According to PBE, a gamma-AlTi(110) slab (6.0 Å thick) has an average nearest-neighbour interatomic distance of 2.793 Å, a vertical distance between the film's topmost and bottommost nuclei of 3.943 Å and a minimum distance between any two atoms of 2.782 Å.

According to PBE, a Pb2SSe(11-20) slab (R-3m) (6.5 Å thick) has an average nearest-neighbour interatomic distance of 2.940 Å, a vertical distance between the film's topmost and bottommost nuclei of 4.313 Å and a minimum distance between any two atoms of 2.894 Å.